First-principles data

Al₅Ga₃ in Fmmm by DFT-r2SCAN → ε1 at 633 nm -62, ε″(633 nm) 24